Simulation summary

| Crystal | Symmetry | Case | Theory | Remark | Result |
|---|---|---|---|---|---|
| AlSb | F4̄3m | O incorporated on the Sb sublattice (OSb), charge state -1, off-center O, free-carrier scattering neglected, defect concentration 1×10²⁰ cm⁻³ | r2SCAN + T-matrix and Boltzmann transport | this method missed its lab check on dopants that give free carriers; the defect's scattering is probably a little low | k_L (T = 200 K) 13.7 W/m·K; k_L (T = 400 K) 9.64 W/m·K; k_L (T = 600 K) 7.70 W/m·K |
| interstitial O atom at the boundary between fcc Rh grains meeting on (1 4̄ 1)/(1̄1 4̄ 5), asymmetric Σ27, 35.4° | - | site no. 2 of 146 in order of increasing energy from a machine-learning potential, 1.09 solutes per nm² | PBEsol + Landauer transport | the same calculation in r2SCAN missed its lab check on pure metals' clean boundaries | solute-induced increase in specific grain boundary resistance 0.020 fΩ m²; ASR (area-specific resistance) 0.476 fΩ m²; mean electron reflectance with the (1 4̄ 1) grain as the incident side 52.9 %; mean electron reflectance with the (1̄1 4̄ 5) grain as the incident side 52.5 %; G/A (Landauer) 1.106 ×10¹⁵ S/m² |
| monoclinic HfO2 | P21/c | P on O's site, on the O site with 3 Hf neighbours at a mean 2.08 Å, net spin 1 μB at charge 0 and 0 μB at charge -1 | DD-r2SCAN | one charge is never the lowest (negative U); such values missed their lab check | PL band width W(0 K) for electron capture by the 0 state 0.52 eV |
| the fcc Cu(111) / Pd3Si-terminated Fe2P-type Pd2Si(0001) junction | - | listed from the bottom up, matched at 7:1 surface cells, strained by up to 1.7%, each crystal's close-packed rows turned from the last one's by 10° | LAK + Landauer transport | the same calculation in r2SCAN missed its lab check on sharp joins of pure metals; an idealized interface | ASR (area-specific resistance) 2.01 fΩ m²; average reflection probability R for electrons incident from the lower Cu side 74.3 %; average reflection probability of electrons arriving from the overlying Pd₂Si 41.2 %; G/A (Landauer) 0.2875 ×10¹⁵ S/m² |
| klockmannite CuSe | P63/mmc | r2SCAN structure | DFT (r2SCAN) | - | areal ballistic conductance for transport normal to the (0001) plane 0.137 ×10¹⁵ S/m²; areal ballistic conductance for transport normal to the (101̄0) plane 0.371 ×10¹⁵ S/m²; areal ballistic conductance for transport normal to the (112̄0) plane 0.376 ×10¹⁵ S/m²; areal ballistic conductance for transport normal to the (101̄1) plane 0.365 ×10¹⁵ S/m² |
| gaseous Mo(NtBu)2(OH) | - | name: bis(tert-butylimido)(hydroxo)molybdenum | ωB97M-V without VV10//ωB97X-D3(BJ) | - | μ 1.48 D |
| dication [Cu(C₂H₃N₃)(H₂O)₅]²⁺ in water | - | octahedral, doublet, ligand bound by 1 ring N, protonated at ring N; ligand, in any protonation state: 1,2,3-triazole | ωB97M-V/SMD//B3LYP-D4 with no outer waters | - | Cu IAO atomic charge 1.45 e; intrinsic atomic orbital charge on the 1,2,3-triazole ligand 0.19 e; average intrinsic atomic orbital (IAO) charge per coordinated water molecule 0.07 e; charge of the most positive hydrogen atom in the intrinsic atomic orbital basis 0.442 e; integrated spin density on Cu 0.79 |
| surface step CH₃C(C)C(CH₂)CH₃* + O* → CH₃C(C)C(CH)CH₃* + OH* on the (0001) face of ruthenium | - | - | harmonic transition-state theory on optB88-vdW//rev-vdW-DF2 | the same calculation in rev-vdW-DF2 missed its lab check on barriers | log10 k_fwd (s⁻¹ per site, unit coverages) at 200 °C -1.5; log10 k_fwd (s⁻¹ per site, unit coverages) at 300 °C 1.2; log10 k_fwd (s⁻¹ per site, unit coverages) at 400 °C 3.0; log10 of the backward rate constant in site⁻¹ s⁻¹ at 300 °C and unit coverages 2.3 |